Computed values

| Crystal | Symmetry | Case | Functional | Result |
|---|---|---|---|---|
| (11-20)-oriented CsCdTlCl6 surface | P312, No. 149 | slab thickness = 6.8 Å | DFT-PBEsol | calculated smallest direct gap 2.153 eV |
| MgY2Se3 | I4/mmm, No. 139 | - | PET-OMat-S (machine-learned potential) | volume 23.2 Å³/atom |
| Ag5Al7 | Pm, No. 6 | Pt_Ag center (site 4 of 5), sublattice concentration 1/10 | DFT-PBEsol | substitution energy -1.90 eV |
| Mg3Cd3Se5Te | P3m1, No. 156 | I_Se center (site 5 of 5), sublattice concentration 1/20 | DFT-r2SCAN | calculated widest gap near the Fermi level 0.870 eV; calculated gap between filled and empty levels 0.000 eV |